| formula | system | theory | remark | ¹⁷⁷Hf isotropic hyperfine parameter a_iso [MHz] | ¹⁷⁷Hf dipolar HFC A_dip (A∥ = A_iso + 2A_dip) [MHz] |
|---|---|---|---|---|---|
| monoclinic HfO2 | Hf-site Sn complexed with Hf-site Ca, charge -1, spin 1/2, about C1 symmetry, nucleus: Hf with 7 O at 2.04 to 2.21 Å, 3.14 Å from the atom with the most spin | r2SCAN on HSE06 geometries | this charge is never the stable one; the isotropic part lacks core polarization | -9.28 | -0.45 |